formula	symmetry	functional	result
NbP₄O₁₂	C2/c, No. 15	DFT-r2SCAN	r.m.s. amplitude of vibration of oxygen parallel to the a axis at 298 K 0.113 angstrom; rms vibrational amplitude of O in the b direction at 298 K 0.113 angstrom; rms thermal displacement of O atoms parallel to c at 298 K 0.117 angstrom
K₂Ti(IO₃)₆	R-3, No. 148	DFT-r2SCAN	rms thermal displacement of O atoms parallel to c at 298 K 0.126 angstrom; O RMS displacement ⊥ c at 298 K 0.128 angstrom
Ca₂BiAlO₆	P2₁/c, No. 14	DFT-r2SCAN	r.m.s. amplitude of vibration of calcium parallel to the a axis at 298 K 0.080 angstrom; rms vibrational amplitude of Ca in the b direction at 298 K 0.078 angstrom; rms thermal displacement of Ca atoms parallel to c at 298 K 0.082 angstrom; r.m.s. amplitude of vibration of bismuth parallel to the a axis at 298 K 0.055 angstrom; rms vibrational amplitude of Bi in the b direction at 298 K 0.053 angstrom; rms thermal displacement of Bi atoms parallel to c at 298 K 0.054 angstrom
Ba₃Hf₂ZrO₉	P-3m1, No. 164	DFT-r2SCAN	rms thermal displacement of O atoms parallel to c at 298 K 0.095 angstrom; O RMS displacement ⊥ c at 298 K 0.095 angstrom
ZnAlF5·2H2O	Imma	DFT-r2SCAN	r.m.s. amplitude of vibration of zinc parallel to the a axis at 298 K 0.081 angstrom; rms vibrational amplitude of Zn in the b direction at 298 K 0.092 angstrom; rms thermal displacement of Zn atoms parallel to c at 298 K 0.099 angstrom; r.m.s. amplitude of vibration of aluminum parallel to the a axis at 298 K 0.067 angstrom; rms vibrational amplitude of Al in the b direction at 298 K 0.074 angstrom; rms thermal displacement of Al atoms parallel to c at 298 K 0.082 angstrom
Ba₂Sr₂Bi₂O	I4/mmm, No. 139	r2SCAN+rVV10	rms thermal displacement of Ba atoms parallel to c at 298 K 0.131 angstrom; Ba RMS displacement ⊥ c at 298 K 0.110 angstrom; rms thermal displacement of Sr atoms parallel to c at 298 K 0.110 angstrom; Sr RMS displacement ⊥ c at 298 K 0.096 angstrom; rms thermal displacement of Bi atoms parallel to c at 298 K 0.099 angstrom; Bi RMS displacement ⊥ c at 298 K 0.103 angstrom
Gd11Y5O24	C2	DFT-r2SCAN	r.m.s. amplitude of vibration of gadolinium parallel to the a axis at 298 K 0.063 angstrom; rms vibrational amplitude of Gd in the b direction at 298 K 0.063 angstrom; rms thermal displacement of Gd atoms parallel to c at 298 K 0.063 angstrom; r.m.s. amplitude of vibration of yttrium parallel to the a axis at 298 K 0.065 angstrom; rms vibrational amplitude of Y in the b direction at 298 K 0.066 angstrom; rms thermal displacement of Y atoms parallel to c at 298 K 0.066 angstrom
alpha-La₂W₂O₉	-	DFT-r2SCAN	r.m.s. amplitude of vibration of oxygen parallel to the a axis at 298 K 0.091 angstrom; rms vibrational amplitude of O in the b direction at 298 K 0.099 angstrom; rms thermal displacement of O atoms parallel to c at 298 K 0.095 angstrom
MnSeO₄	Cmcm, No. 63	r2SCAN+U	r.m.s. amplitude of vibration of manganese parallel to the a axis at 298 K 0.104 angstrom; rms vibrational amplitude of Mn in the b direction at 298 K 0.096 angstrom; rms thermal displacement of Mn atoms parallel to c at 298 K 0.088 angstrom; r.m.s. amplitude of vibration of selenium parallel to the a axis at 298 K 0.072 angstrom; rms vibrational amplitude of Se in the b direction at 298 K 0.081 angstrom; rms thermal displacement of Se atoms parallel to c at 298 K 0.088 angstrom
BaSbSe₂F	P-1, No. 2	r2SCAN+rVV10	r.m.s. amplitude of vibration of barium parallel to the a axis at 298 K 0.096 angstrom; rms vibrational amplitude of Ba in the b direction at 298 K 0.098 angstrom; rms thermal displacement of Ba atoms parallel to c at 298 K 0.128 angstrom; r.m.s. amplitude of vibration of antimony parallel to the a axis at 298 K 0.128 angstrom; rms vibrational amplitude of Sb in the b direction at 298 K 0.135 angstrom; rms thermal displacement of Sb atoms parallel to c at 298 K 0.132 angstrom
La₄O₄S₃	Amm2, No. 38	DFT-r2SCAN	r.m.s. amplitude of vibration of sulfur parallel to the a axis at 298 K 0.126 angstrom; rms vibrational amplitude of S in the b direction at 298 K 0.094 angstrom; rms thermal displacement of S atoms parallel to c at 298 K 0.095 angstrom
CaFeOSe	Cmc2₁, No. 36	DFT-r2SCAN	r.m.s. amplitude of vibration of oxygen parallel to the a axis at 298 K 0.101 angstrom; rms vibrational amplitude of O in the b direction at 298 K 0.096 angstrom; rms thermal displacement of O atoms parallel to c at 298 K 0.091 angstrom; r.m.s. amplitude of vibration of selenium parallel to the a axis at 298 K 0.095 angstrom; rms vibrational amplitude of Se in the b direction at 298 K 0.106 angstrom; rms thermal displacement of Se atoms parallel to c at 298 K 0.089 angstrom
Sr2LaIrO6	R-3	DFT-r2SCAN	rms thermal displacement of O atoms parallel to c at 298 K 0.112 angstrom; O RMS displacement ⊥ c at 298 K 0.102 angstrom
Ba₂CuZnO₂Se₂	P3m1, No. 156	DFT-r2SCAN	rms thermal displacement of O atoms parallel to c at 298 K 0.116 angstrom; O RMS displacement ⊥ c at 298 K 0.114 angstrom; rms thermal displacement of Se atoms parallel to c at 298 K 0.112 angstrom; Se RMS displacement ⊥ c at 298 K 0.100 angstrom
FeTa₂S₆	Cm, No. 8	r2SCAN+rVV10	r.m.s. amplitude of vibration of sulfur parallel to the a axis at 298 K 0.078 angstrom; rms vibrational amplitude of S in the b direction at 298 K 0.079 angstrom; rms thermal displacement of S atoms parallel to c at 298 K 0.092 angstrom
SrZnCoF₆	P-31c, No. 163	r2SCAN+U	rms thermal displacement of F atoms parallel to c at 298 K 0.140 angstrom; F RMS displacement ⊥ c at 298 K 0.126 angstrom
K3InP2	Ibam	r2SCAN+rVV10	r.m.s. amplitude of vibration of potassium parallel to the a axis at 298 K 0.170 angstrom; rms vibrational amplitude of K in the b direction at 298 K 0.177 angstrom; rms thermal displacement of K atoms parallel to c at 298 K 0.184 angstrom; r.m.s. amplitude of vibration of indium parallel to the a axis at 298 K 0.121 angstrom; rms vibrational amplitude of In in the b direction at 298 K 0.118 angstrom; rms thermal displacement of In atoms parallel to c at 298 K 0.107 angstrom
SrTi(PO₄)₂	C2/c, No. 15	DFT-r2SCAN	r.m.s. amplitude of vibration of phosphorus parallel to the a axis at 298 K 0.082 angstrom; rms vibrational amplitude of P in the b direction at 298 K 0.064 angstrom; rms thermal displacement of P atoms parallel to c at 298 K 0.073 angstrom; r.m.s. amplitude of vibration of oxygen parallel to the a axis at 298 K 0.099 angstrom; rms vibrational amplitude of O in the b direction at 298 K 0.092 angstrom; rms thermal displacement of O atoms parallel to c at 298 K 0.097 angstrom
Er(SeO₃)F	P2₁/c, No. 14	DFT-r2SCAN	r.m.s. amplitude of vibration of erbium parallel to the a axis at 298 K 0.067 angstrom; rms vibrational amplitude of Er in the b direction at 298 K 0.075 angstrom; rms thermal displacement of Er atoms parallel to c at 298 K 0.071 angstrom; r.m.s. amplitude of vibration of selenium parallel to the a axis at 298 K 0.067 angstrom; rms vibrational amplitude of Se in the b direction at 298 K 0.074 angstrom; rms thermal displacement of Se atoms parallel to c at 298 K 0.081 angstrom
Ba₂Mg₃Si₄	C2/m, No. 12	DFT-r2SCAN	r.m.s. amplitude of vibration of silicon parallel to the a axis at 298 K 0.086 angstrom; rms vibrational amplitude of Si in the b direction at 298 K 0.096 angstrom; rms thermal displacement of Si atoms parallel to c at 298 K 0.086 angstrom
Tb₂SiO₄Se	Pbcm, No. 57	DFT-r2SCAN	r.m.s. amplitude of vibration of terbium parallel to the a axis at 298 K 0.070 angstrom; rms vibrational amplitude of Tb in the b direction at 298 K 0.069 angstrom; rms thermal displacement of Tb atoms parallel to c at 298 K 0.081 angstrom; r.m.s. amplitude of vibration of silicon parallel to the a axis at 298 K 0.057 angstrom; rms vibrational amplitude of Si in the b direction at 298 K 0.062 angstrom; rms thermal displacement of Si atoms parallel to c at 298 K 0.061 angstrom
Y₂MoO₆	I4₁/acd, No. 142	DFT-r2SCAN	rms thermal displacement of Y atoms parallel to c at 298 K 0.071 angstrom; Y RMS displacement ⊥ c at 298 K 0.069 angstrom; rms thermal displacement of Mo atoms parallel to c at 298 K 0.061 angstrom; Mo RMS displacement ⊥ c at 298 K 0.099 angstrom; rms thermal displacement of O atoms parallel to c at 298 K 0.095 angstrom; O RMS displacement ⊥ c at 298 K 0.098 angstrom
CdSeO₃	Pnma, No. 62	DFT-r2SCAN	r.m.s. amplitude of vibration of cadmium parallel to the a axis at 298 K 0.095 angstrom; rms vibrational amplitude of Cd in the b direction at 298 K 0.095 angstrom; rms thermal displacement of Cd atoms parallel to c at 298 K 0.092 angstrom; r.m.s. amplitude of vibration of selenium parallel to the a axis at 298 K 0.080 angstrom; rms vibrational amplitude of Se in the b direction at 298 K 0.091 angstrom; rms thermal displacement of Se atoms parallel to c at 298 K 0.080 angstrom
Cu₂SiTe₃	Cc, No. 9	r2SCAN+rVV10	r.m.s. amplitude of vibration of tellurium parallel to the a axis at 298 K 0.100 angstrom; rms vibrational amplitude of Te in the b direction at 298 K 0.099 angstrom; rms thermal displacement of Te atoms parallel to c at 298 K 0.104 angstrom